Computed values

We ran r2SCAN+SOC on RhSc$_3$Zn$_8$ (#8) and found that its density of states within about 0.4 eV of the Fermi level is 0.470 states/eV per atom.